Computed values

With HSE06+D3, we obtain for monoclinic Bi4Sb2Se9 (#12) a mixing enthalpy with respect to P-3m1 Bi2Se3 and P-3m1 Sb2Se3 of -4.275 meV/atom.